Computed values

According to PBEsol on r2SCAN+rVV10 geometries, a free-standing Hf₀.₅Zr₀.₅O₂ slab (parent phase: polar orthorhombic Pca21, orientation: (010), cation layers: 6) (polar axis c, Hf and Zr in alternate planes, 2×1 cell, bare, doped with 1 Si for Hf per 53 Å² cell, dopants in the second cation layer) (remark: the same calculation in r2SCAN+rVV10 missed its lab check) has a Si segregation energy relative to the slab centre (negative if favourable) of -0.848 eV per Si.